Computed values

substitutional nitrogen impurity (N_O) in low-density (4.75 g cm⁻³) amorphous InGaZnO₄, at an O site originally bonded to Ga at 1.88 Å, Zn at 2.01 Å, In at 2.26 Å, In at 2.45 Å | HSE06 (remark: a learned potential made the glass; not checked against measurements, and a related check on crystals missed; a single hole may be bound too weakly; one site in one model) | (1+/0) donor level below the conduction band 0.42 eV | (0/1-) acceptor level below the conduction band 1.13 eV | (1+/0) donor level above the valence band 2.15 eV | (0/1-) acceptor level above the valence band 1.44 eV
ZnO (space group P63mc) doped with 2.6×10²¹ cm⁻³ Zr (6.25% of the Zn sublattice), periodic array of neutral dopants, at the undoped r2SCAN lattice, no spin-orbit coupling | LAK on r2SCAN geometries (remark: not checked against measurements) | change in VBM energy due to doping, with the host atom cores as reference 0.046 eV | fraction of spectral weight preserved at the valence band edge 67 % | Zr contribution to the valence band maximum 0.1 % | CBM energy of the doped crystal relative to the pristine CBM, after alignment at the host cores -0.083 eV | unfolded spectral weight of the conduction band minimum 94 % | Zr-projected weight of the conduction-band edge 2.3 %
gas-phase dissociation SiMe2(SiH3)⁺ → SiMe(SiH3)⁺ + CH3 | ωB97M-V//ωB97X-D3(BJ) (remark: not checked against measurements) | E_diss at 0 K 4.03 eV
(0001)-oriented α-Al₂O₃ with a hydroxylated surface (15.3 bridging OH sites/nm²), ordered monolayer of the silanetriol C10H7F17O3Si (O-H* + R-Si(OH)3 → O-Si(OH)2R* + H2O, R = 1H,1H,2H,2H-perfluorodecyl), 3.41 molecules per nm², 2 per cell | rev-vdW-DF2 (remark: not checked against measurements; the silanes aren't cross-linked) | ΔE_rxn per molecule (vs uncoated surface + gas, negative if favourable) -0.96 eV | area-normalized reaction energy with respect to the uncoated substrate and the vapor (negative values favorable) -3.3 eV/nm²
wurtzite AlN with Hf on 18.8% of the cation sites and compensating vacancies on 6.25% of the cation sites, stress-free, one quasi-random Al36Hf9N48 cell, uniform polarization reversal through the layered hexagonal structure | HSE06 on r2SCAN+rVV10 geometries (remark: not checked against measurements) | ΔEsw (switching barrier) 95.9 meV per formula unit
the reaction Ru(EtCp)2* → Ru(EtCp)* + (EtCp)* on Ru(0001) precovered with 5.0 O per nm², 1.59 nm² cell | harmonic transition-state theory on r2SCAN+rVV10//rev-vdW-DF2 (remark: the same calculation in rev-vdW-DF2 missed its lab check on clean surfaces' barriers; a lower path, on which other bonds change too, may exist; the path may rise further; any barrier to entering the layer is left out; only an estimate, as no saddle converged; may be too fast, as any rise to the separated fragments isn't counted) | common logarithm of the reaction probability per surface collision from the gas phase at 300 °C, layer blocking not included -3.8
methylated amorphous SiO₂ with 2.8 Si-CH₃/nm² and 1.4 OH/nm² (model of SiOCH), TaCl5 adsorbed, 1.45 nm² cell | HSE06-D3(BJ)//r2SCAN+rVV10 (remark: not checked against measurements; one patch of a glass that a learned potential made; the slab may have a lower form) | non-dissociative adsorption energy (negative if bound) -1.08 eV
AlHMe2 adsorbed on bare Co(0001), coverage 1.19 per nm², reacted: split into AlCH3 (on Co), H (on Co) and CH3 (on Co), 1 Al-H and 1 Al-C bonds opened | vdW-DF2 (remark: the same calculation in r2SCAN+rVV10 missed its lab check; counts from the monomer, though the vapour can be largely dimers) | energy of reactive adsorption from the gas phase, negative for exothermic adsorption -1.20 eV
AlBr adsorbed on Al-terminated Al3Ta(110) | detailed balance with unit sticking on rev-vdW-DF2 (remark: this method missed its lab check on binding energies; the surface itself rearranges; some starts fell apart, so it may be short-lived) | log10(kd/s⁻¹) for desorption at 200 °C 0.3 | log10(kd/s⁻¹) for desorption at 300 °C 3.0 | log10(kd/s⁻¹) for desorption at 400 °C 4.9
a-HfO₂ with a surface OH coverage of 6.7 per nm², reaction O-H* + MoOF4 → O-MoF4(OH)*, 1.19 nm² cell | rev-vdW-DF2//r2SCAN+rVV10 (remark: r2SCAN+rVV10 missed its lab check on barriers; a higher saddle may lie on the way; one patch of a glass that a learned potential made; other bonds change too; the saddle may be that of another motion) | transition-state energy relative to the separated reactants -0.70 eV
4H-SiC (space group P6₃mc), carbon–carbon defect pair (Cᵢ–Cᵢ), 4H polytype, charge +1, spin 1/2, about Cs symmetry, nucleus: Si with 4 C at 1.81 to 1.86 Å, 2.68 Å from the atom with the most spin | r2SCAN on HSE06 geometries (remark: the isotropic part lacks core polarization) | ²⁹Si isotropic hf coupling (Axx + Ayy + Azz)/3 -51.8 MHz | anisotropic ²⁹Si hyperfine constant b (A∥ = a + 2b) -18.5 MHz
c-Si, tantalum at an interstitial site, net spin 1 μB at charge 0 and 0 μB at charge -1 | r²SCAN (remark: such energies were too low in their lab check) | vertical photoionization energy for electron emission from charge state -1 0.17 eV | vertical PL energy, valence band hole captured by the defect at q = -1 0.60 eV | vertical absorption energy for exciting a valence band electron to the defect at charge 0 0.73 eV